Within BEEF-vdW, YCuW2O8 [P-1] is found to have a calculated band gap of 1.33 eV.